Simulation summary

LaFeN3 (P-1)
functional: r2SCAN meta-GGA
worst-axis ρ0λ: 861 ×10⁻¹⁶ Ω m²

YbSe4Br6 (P-1)
functional: r2SCAN+rVV10
worst-axis ρ0λ: 503 ×10⁻¹⁶ Ω m²
spin polarisation of the current: 100 %